First-principles data

monoclinic hafnium oxide (P21/c), sulfur on the oxygen site paired with strontium on the hafnium site (S_O–Sr_Hf) / hybrid DFT (HSE06) (remark: S_O–Sr_Hf(+4) may not be converged; shallow levels aren't counted) / most positive stable charge state 4 e
4H-SiC (P63mc), Mg on Si's site next to N on C's site / hybrid DFT (HSE06) (remark: shallow levels aren't counted) / most positive stable charge state 1 e / most negative stable charge state -1 e